Calculated properties

low-density amorphous InGaZnO4 (4.75 g/cm³), O atom (neighbours Ga at 1.83 Å (which has 3 O), Ga at 1.85 Å (4 O), In at 2.46 Å (5 O); 2.86 Å from the defect) at an O vacancy (charge +1; the missing O was bonded to 2 In, 1 Ga and 1 Zn; nearest metals Ga at 2.1 Å, In at 2.1 Å, Zn at 2.6 Å, In at 2.6 Å and Zn at 3.5 Å) / HSE06 on r2SCAN geometries (remark: not checked against measurements; a learned potential made the glass; this form is never the stable one in HSE06) / isotropic ¹⁷O hyperfine constant a_iso: -65.4 MHz / smallest-magnitude principal value of the ¹⁷O hyperfine tensor: -47.9 MHz / intermediate-magnitude principal component of the oxygen-17 hyperfine interaction: -48.5 MHz / largest-magnitude principal component of the oxygen-17 hyperfine interaction: -99.7 MHz